## amorphous In-Ga-Zn-O (In:Ga:Zn = 1:1:4), O atom (bonded to 2 In and 2 Zn; 2.75 Å from the defect) at an O vacancy holding one H (charge -1; as H on metal; the missing O was bonded to 1 Ga and 2 Zn; nearest metals Zn at 1.4 Å, Ga at 1.8 Å, Zn at 2.0 Å, Zn at 3.4 Å and In at 3.6 Å)
HSE06 on r2SCAN geometries results
remark: such values missed their lab check; a learned potential made the glass; it may ionize in a larger cell; metals trap two of the electrons, and in HSE06 such forms are almost never as stable as charge +1
¹⁷O quadrupolar coupling constant C_Q: 1.22 MHz

## an extra Mo atom in densified amorphous SiO2, charge 0, mean over cells' lowest sites
r2SCAN+rVV10 on r2SCAN geometries results
remark: not checked against measurements; the glass is a bond-switching model
dissolution energy relative to bulk Mo: 4.52 eV
solution energy with a gas-phase Mo atom as reference: -1.46 eV

## (100) facet of LiF, reaction Li* + F* + 2 PEt3(g) → Li vacancy + LiF(PEt3)2(g) at a top Li atom (originally bonded to 5 F), 1.18 nm² cell
r2SCAN+rVV10 results
remark: not checked against measurements
overall reaction energy per atom removed: 2.69 eV

## the reaction Rh(cod)(Cp)* → Rh(cod)* + (Cp)* on Rh(111) precovered with 7.6 CO per nm², 1.57 nm² cell, cod: 1,5-cyclooctadiene
RPBE//rev-vdW-DF2 results
remark: the path may rise further; only an estimate, as no saddle converged; the reactant is unbound in this method, so this means little
activation energy (Ea) relative to the adsorbed reactant state: 0.43 eV

## ferroelectric lithium niobate in R3c, No. 161, substitutional cadmium impurity at the niobium site (Cd_Nb)
DFT-r2SCAN results
d_min(Cd–O), q = +3: 2.12 angstrom
displacement of Cd from the lattice site in charge state +3: 0.34 angstrom
d_min(Cd–O), q = +2: 2.13 angstrom
displacement of Cd from the lattice site in charge state +2: 0.27 angstrom
d_min(Cd–O), q = +1: 2.12 angstrom
displacement of Cd from the lattice site in charge state +1: 0.27 angstrom

## monolayer α-In₂Se₃-type GaInSe₃ whose planes run Se, Ga, Se, In, Se from the bottom, relaxed from a polar start, fourfold metal below and sixfold above
DFT-r2SCAN results
remark: not checked against measurements
Ev vs. top-surface vacuum level: -6.537 eV
conduction band minimum relative to the top vacuum level: -5.729 eV

## reaction Ti(CH3)2Cp2(g) + 5 Al(CH3)3(g) + 17/2 H2(g) → Al3Ti(s) + 2 AlCp(g) + 17 CH4(g)
RPBE//rev-vdW-DF2 results
remark: this method missed its lab check, putting depositions too far uphill
electronic energy change of the reaction, ΔE: -10.97 eV
Gibbs reaction energy at 200 °C, all gases at 1 bar each: -11.11 eV
Gibbs reaction energy at 300 °C, all gases at 1 bar each: -11.41 eV
Gibbs reaction energy at 400 °C, all gases at 1 bar each: -11.64 eV

## a Ga vacancy near the interface of SiO2 on the polar faces of Al0.25Ga0.75N, 5.8 Å into the Al0.25Ga0.75N from interface 1, the metal face, (0001), of Al0.25Ga0.75N against SiO2, at a site bonded to 4 N
DFT-r2SCAN results
remark: one site in one model; the defect moves or rebonds away from this site; includes a wider rearrangement of the stack; not converged with the cell's size; an unsure charge correction; a broken-symmetry spin state; the same calculation in HSE06 missed its lab check
Hubbard U of the defect level, U_eff, with q = +2 as the middle charge state: -0.94 eV

## O vacancy with 2 N in place of 2 O beside it near the interface of Al2SiO5 on GaN(0001), 0.8 Å into the amorphous Al2SiO5 from interface 1, the Ga face, (0001), of GaN against Al2SiO5
DFT-r2SCAN results
remark: one site in one model; a metastable level in HSE06; involves a charge at which two N have bonded as N2 or its anion; the defect moves or rebonds away from this site; includes a wider rearrangement of the stack; an unsure charge correction; its depth differs with its charge; the same calculation in HSE06 missed its lab check
Fermi level position above the GaN VBM where the stable charge state changes between +2 and +1: 1.64 eV

## magnesium oxide (MgO), substitutional vanadium impurity at the magnesium site, charge 0, spin 3/2, about Oh symmetry, nucleus: V with 6 O at 2.14 Å, part of the defect and with the most spin
r2SCAN on HSE06 geometries results
net spin within the atom's Voronoi cell: 2.648 electrons

## bare β-Si3N4(0001), N atom (bonded to N, and to N and Si of the surface) of intact adsorbed N2O, coverage 0.67 per nm²
r2SCAN on r2SCAN+rVV10 geometries results
remark: the surface is metastable, as it has a lower form
ground-state Bader charge of N: -0.33 e

## Mg cluster with 5 atoms on Al(111), lowest flat-lying form
r2SCAN+rVV10 results
d_min(Mg-Mg) in the cluster: 3.03 angstrom
shortest distance to a surface Al atom: 2.79 angstrom
cluster-projected net spin moment, Hirshfeld scheme: 0.0 μ_B
adhesion energy from a single-point free-cluster reference at the supported geometry (positive if bound): 6.45 eV